Simulation summary

crystal & system & functional & remark & result \\
\hline
amorphous SiO2 & reaction Si-O + H2 → Si-H + H-O of one molecule with one Si-O bond, at one 1.62 Å bond picked as typical, with the attacked Si bonded to 4 O, and the leaving O to 2 Si at an angle of 139° to the bond, before the molecule comes & r2SCAN+rVV10 & a learned potential made the glass & Bader charge of the attacked Si 3.26 e; Bader charge of the leaving O -1.64 e \\
hydrogenated amorphous silicon carbonitride (a-SiCN:H, 39 at.% H, Si$_{36}$N$_{22}$C$_{28}$H$_{54}$ cell) & reaction Si-CH3 + HF → Si-F + CH4 of one molecule with one Si-CH3 bond, product state for one representative 1.86 Å Si–C bond, attacked Si initially coordinated by 3 N and 1 C, leaving C by 3 H and 1 Si at 109°, 112° and 113° to that bond & r2SCAN+rVV10 & the glass is a bond-switching model & Bader charge of the attacked Si 3.14 e; Bader charge of the molecule's F -0.86 e \\
organosilicate glass (SiCOH) with one methyl group to three Si (modelled as Si30C10O55H30) & reaction Si-CH3 + H2 → Si-H + CH4 of one molecule with one Si-CH3 bond, at one 1.84 Å bond picked for a low transition state, with the attacked Si bonded to 3 O and 1 C, and the leaving C to 3 H and 1 Si at angles of 109°, 110° and 115° to the bond, in the product & r2SCAN+rVV10 & the glass is a bond-switching model & Bader charge of the attacked Si 3.12 e; Bader charge of the molecule's attacking H -0.66 e \\
amorphous-phase Si$_4$O$_5$N$_2$ & reaction Si-O + NH3 → Si-NH2 + H-O of one molecule with one Si-O bond, at one 1.67 Å bond picked for a low transition state and for a low product, with the attacked Si bonded to 3 O and 1 N, and the leaving O to 2 Si at an angle of 91° to the bond, at the transition state & r2SCAN+rVV10 & a learned potential made the glass; the highest of 2 saddles & Bader charge of the attacked Si 3.20 e; Bader charge of the leaving O -1.49 e; Bader charge of the molecule's N -1.57 e; Bader charge of the transferred H 0.55 e \\
BSG dielectric containing four boron atoms per 15 silicon atoms (represented by Si$_{30}$B$_8$O$_{72}$) & reaction Si-O + H2O → Si-OH + H-O of one molecule with one Si-O bond, one typical site, d(Si–O) = 1.62 Å, ∠Si–O–Si = 136°, attacked Si coordination 4 O, leaving O coordination 2 Si, molecule not yet present & r2SCAN+rVV10 & the glass is a bond-switching model & Bader charge of the attacked Si 3.27 e; Bader charge of the leaving O -1.63 e \\
amorphous SiBCN with 8 at.% H (Si$_{28}$B$_{24}$N$_{54}$C$_8$H$_{10}$ model) & reaction Si-N + H2 → Si-H + H-N of one molecule with one Si-N bond, at one 1.75 Å bond picked as typical, with the attacked Si bonded to 4 N, and the leaving N to 1 B and 2 Si at angles of 109° and 129° to the bond, before the molecule comes & r2SCAN+rVV10 & the glass is a bond-switching model & Bader charge of the attacked Si 3.08 e; Bader charge of the leaving N -2.28 e \\
BPSG dielectric containing three boron and two phosphorus atoms per 14 silicon atoms (represented by Si$_{28}$B$_6$P$_4$O$_{75}$) & reaction Si-O + H2 → Si-H + H-O of one molecule with one Si-O bond, one typical site, d(Si–O) = 1.62 Å, ∠Si–O–Si = 136°, attacked Si coordination 4 O, leaving O coordination 2 Si, molecule not yet present & r2SCAN+rVV10 & the glass is a bond-switching model & Bader charge of the attacked Si 3.26 e; Bader charge of the leaving O -1.63 e \\
porous organosilicate glass (SiCOH) with a CH3:Si ratio of 2:3 (Si$_{27}$C$_{18}$O$_{45}$H$_{54}$ model) & reaction Si-O + HBr → Si-Br + H-O of one molecule with one Si-O bond, before reaction, with the molecule sitting by one 1.64 Å bond chosen for a low TS, where the attacked Si has bonds to 3 O and 1 C, and the leaving O to 2 Si with a bond angle of 133° & r2SCAN+rVV10 & the glass is a bond-switching model & Bader charge of the attacked Si 3.15 e; Bader charge of the leaving O -1.63 e; Bader charge of the molecule's Br -0.25 e; Bader charge of the transferred H 0.23 e \\
amorphous SiOCN with 11 at.% H (Si$_{40}$O$_{40}$N$_{18}$C$_{10}$H$_{14}$ model) & reaction Si-O + NH3 → Si-NH2 + H-O of one molecule with one Si-O bond, at one 1.68 Å bond picked for a low transition state, with the attacked Si bonded to 2 O, 1 N and 1 C, and the leaving O to 2 Si at an angle of 153° to the bond, with the molecule beside it, before it reacts & r2SCAN+rVV10 & the glass is a bond-switching model; other bonds change too & Bader charge of the attacked Si 3.02 e; Bader charge of the leaving O -1.64 e; Bader charge of the molecule's N -1.37 e; Bader charge of the transferred H 0.47 e \\
amorphous-phase MgSiO$_3$ & reaction Si-O + NH3 → Si-NH2 + H-O of one molecule with one Si-O bond, at one 1.62 Å bond picked as typical, with the attacked Si bonded to 4 O, and the leaving O to 1 Si and 3 Mg at angles of 80°, 128° and 139° to the bond, before the molecule comes & r2SCAN+rVV10 & a learned potential made the glass & Bader charge of the attacked Si 3.22 e; Bader charge of the leaving O -1.64 e \\
hydrogen-free silicon oxycarbide glass with 9 atomic percent carbon (simulated as Si$_{42}$C$_{10}$O$_{64}$) & reaction Si-C + NH3 → Si-NH2 + H-C of one molecule with one Si-C bond, at one 2.05 Å bond picked for a low transition state, with the attacked Si bonded to 2 O and 2 C, and the leaving C to 4 Si at angles of 100°, 101° and 113° to the bond, before the molecule comes & r2SCAN+rVV10 & the glass is a bond-switching model & Bader charge of the attacked Si 2.95 e; Bader charge of the leaving C -2.66 e \\
OSG (SiCOH) with a Si-CH$_2$-Si to Si-O-Si ratio of 1:3 (Si$_{32}$C$_{16}$O$_{48}$H$_{32}$ cell) & reaction Si-C + H2O → Si-OH + H-C of one molecule with one Si-C bond, one representative 1.87 Å Si–C bond, first shell of attacked Si: 2 O + 2 C, of leaving C: 2 H + 2 Si at 108°, 108° and 120° from the bond, values at the reaction saddle point & r2SCAN+rVV10 & the glass is a bond-switching model & Bader charge of the attacked Si 3.05 e; Bader charge of the leaving C -1.30 e; Bader charge of the molecule's O -1.33 e; Bader charge of the transferred H 0.43 e \\
amorphous-phase Si$_3$N$_4$ & reaction Si-N + NH3 → Si-NH2 + H-N of one molecule with one Si-N bond, unreacted molecule adjacent to a 1.8 Å bond picked for a low-energy TS, target Si 4-fold coordinated by N, leaving N 3-fold by Si at 114° and 115° to the bond & r2SCAN+rVV10 & a learned potential made the glass; other bonds change too & Bader charge of the attacked Si 3.07 e; Bader charge of the leaving N -2.29 e; Bader charge of the molecule's N -1.50 e; Bader charge of the transferred H 0.42 e \\
hydrogenated amorphous silicon carbonitride (a-SiCN:H, 21 at.% H, Si$_{46}$N$_{32}$C$_{26}$H$_{28}$ cell) & reaction Si-N + HF → Si-F + H-N of one molecule with one Si-N bond, at one 1.79 Å bond picked for a low product, with the attacked Si bonded to 1 H and 3 N, and the leaving N to 3 Si at angles of 89° and 120° to the bond, at the transition state & r2SCAN+rVV10 & the glass is a bond-switching model; the highest of 2 saddles & Bader charge of the attacked Si 2.97 e; Bader charge of the leaving N -2.29 e; Bader charge of the molecule's F -0.80 e; Bader charge of the transferred H 0.74 e \\
hydrogenated amorphous silicon-carbon alloy (a-SiC:H) with 42 at.% H (model composition Si$_{40}$C$_{44}$H$_{60}$) & reaction Si-H + NH3 → Si-NH2 + H2 of one molecule with one Si-H bond, at one 1.5 Å bond picked for a low transition state, with the attacked Si bonded to 1 H and 3 C, and the leaving H to 1 Si, in the product & r2SCAN+rVV10 & the glass is a bond-switching model & Bader charge of the attacked Si 2.84 e; Bader charge of the molecule's N -1.58 e \\
amorphous-phase Zn$_2$SiO$_4$ & reaction Si-O + HF → Si-F + H-O of one molecule with one Si-O bond, at one 1.64 Å bond picked for a low transition state, with the attacked Si bonded to 4 O, and the leaving O to 1 Si and 2 Zn at angles of 108° and 125° to the bond, at the transition state & r2SCAN+rVV10 & a learned potential made the glass; other bonds change too; a higher saddle may lie on the way & Bader charge of the attacked Si 3.23 e; Bader charge of the leaving O -1.40 e; Bader charge of the molecule's F -0.84 e; Bader charge of the transferred H 0.66 e \\